Simulation summary

Ge, beryllium substitutional, 1 of 32 replaced
functional: HSE06
computed widest gap near the Fermi level: 0.600 eV
computed gap between filled and empty levels: 0.000 eV

monoclinic Cd<sub>5</sub>Zn<sub>3</sub>S<sub>7</sub>Te (Cm, monoclinic), neutral oxygen interstitial, cell size N<sub>atoms</sub> = 32
functional: SOGGA11-X
computed widest gap near the Fermi level: 3.855 eV
computed gap between filled and empty levels: 3.855 eV

rhombohedral Sn<sub>2</sub>Ge<sub>3</sub>SiN<sub>8</sub> (R3m, rhombohedral), neutral hydrogen interstitial, cell size N<sub>atoms</sub> = 28
functional: PBEsol
computed widest gap near the Fermi level: 1.434 eV
computed gap between filled and empty levels: 0.000 eV

rhombohedral YScO<sub>3</sub> (R-3, rhombohedral)
functional: HSE06
computed widest gap near the Fermi level: 6.213 eV
computed gap between filled and empty levels: 6.213 eV
measured: YScO3 (amorphous): band gap 6.0 eV (film)

tetragonal Li<sub>2</sub>CuAsS<sub>4</sub> (I-42m, tetragonal), oxygen-on-sulfur substitution, 1 of 20 replaced
functional: r2SCANh
computed widest gap near the Fermi level: 1.959 eV
computed gap between filled and empty levels: 1.959 eV

2H-SnS<sub>2</sub>, arsenic-on-tin substitution, 1 of 9 replaced
functional: HSE06
computed widest gap near the Fermi level: 1.180 eV
computed gap between filled and empty levels: 0.000 eV
measured: SnS2 (P-3m1): band gap 2.2 eV (n-type)

orthorhombic HgZn<sub>3</sub>STe<sub>3</sub> (Amm2, orthorhombic), neutral zinc-on-mercury antisite defect, cell size N<sub>atoms</sub> = 32
functional: TASK
computed widest gap near the Fermi level: 1.086 eV
computed gap between filled and empty levels: 1.086 eV

cubic perovskite SrSiO<sub>3</sub>, tin-on-silicon substitution, 1 of 8 replaced
functional: r2SCAN
computed widest gap near the Fermi level: 3.304 eV
computed gap between filled and empty levels: 3.304 eV

monoclinic MgZn<sub>7</sub>S<sub>5</sub>Se<sub>3</sub> (Cm, monoclinic), neutral sulfur vacancy (site 5 of 5), cell size N<sub>atoms</sub> = 32
functional: HSE06
computed widest gap near the Fermi level: 2.332 eV
computed gap between filled and empty levels: 2.332 eV

orthorhombic Hg<sub>3</sub>Zn<sub>3</sub>S<sub>4</sub>Se<sub>2</sub> (Pmm2, orthorhombic), antimony-on-sulfur substitution (site 1 of 4), 1 of 8 replaced
functional: HISS
remark: doubtful: this method may have relaxed the cell to another structure than the given one
computed widest gap near the Fermi level: 0.394 eV
computed gap between filled and empty levels: 0.135 eV

rhombohedral SrZnC<sub>2</sub>O<sub>6</sub> (R-3, rhombohedral)
functional: HSE06
computed widest gap near the Fermi level: 6.049 eV
computed gap between filled and empty levels: 6.049 eV

hexagonal Y<sub>2</sub>CSe (P6<sub>3</sub>/mmc, hexagonal), nitrogen-on-carbon substitution, 1 of 8 replaced
functional: HSE06
computed widest gap near the Fermi level: 0.404 eV
computed gap between filled and empty levels: 0.000 eV

monoclinic HfTi<sub>3</sub>O<sub>8</sub> (Cm, monoclinic), tantalum-on-titanium substitution (site 2 of 3), 1 of 9 replaced
functional: HSE06
computed widest gap near the Fermi level: 3.778 eV
computed gap between filled and empty levels: 0.000 eV

monoclinic Bi<sub>3</sub>InS<sub>6</sub> (Cm, monoclinic)
functional: DD-RSH-CAM
computed widest gap near the Fermi level: 1.492 eV
computed gap between filled and empty levels: 1.492 eV

rhombohedral CuGaSi<sub>2</sub>O<sub>6</sub> (R3, rhombohedral), neutral gallium-on-silicon antisite defect (site 2 of 2), cell size N<sub>atoms</sub> = 40
functional: HSEsol
computed widest gap near the Fermi level: 1.897 eV
computed gap between filled and empty levels: 0.235 eV
net spin moment of the cell: 1 μB
largest spin moment on one atom: 0.280 μB

triclinic BaCuSbSe<sub>3</sub> (P-1, triclinic), magnesium-on-antimony substitution, 1 of 6 replaced
functional: HSE06
computed widest gap near the Fermi level: 1.374 eV
computed gap between filled and empty levels: 0.000 eV